- PtCo$_7$ [Fm$\bar{3}$m, cubic]: WC density of states N(E) averaged over approximately E$_F$ ± 0.4 eV 1.177 states/eV per atom, spin polarization near E$_F$ -65.26 %, largest local magnetic moment (spin contribution) 1.825 μ_B
- CuNaC$_2$ [P4/mmm, tetragonal], (110) facet, t$_{film}$ = 15.8 Å: PBEsol E$_{vac}$ − E$_{CBM}$ 4.14 eV
- CoI$_3$ [R$\bar{3}$, rhombohedral]: rVV10 theoretical smallest valence-to-conduction band gap at the same k-point 0.718 eV
- rock-salt YN, platinum on the yttrium site ($\mathrm{Pt_{Y}}$), 1 in every 16 substituted: r²SCAN+rVV10 theoretical largest gap near E$_F$ 0.273 eV, theoretical occupied-unoccupied gap 0.000 eV; vs experimental value: undoped YN (Fm-3m): band gap = 1.5 eV
- orthorhombic AlAgO$_2$, bromine on the oxygen site ($\mathrm{Br_{O}}$) (2-fold site), 1 in every 16 substituted: r2SCAN theoretical largest gap near E$_F$ 1.082 eV, theoretical occupied-unoccupied gap 0.000 eV; vs experimental value: undoped AlAgO2 (orthorhombic β, Pna21): band gap = 2.95 eV
- InGa3S4 [R3m], neutral S vacancy (site 1 of 4), 32-atom cell, from the pure elements: HSE06+D3(BJ) (remark: doubtful: it includes the strain energy of another functional's geometry) defect formation enthalpy ΔH$_f$ 3.89 eV
- GaRh$_2$Mn [Fm$\bar{3}$m, cubic], (110) facet, t$_{film}$ = 6.3 Å: HSE06 (remark: doubtful) spin polarization near E$_F$ -15.22 %
- Cd2Zn3TeSSe3 [Pm]: PET-OMat-S (machine-learned potential) formation energy -0.61 eV/atom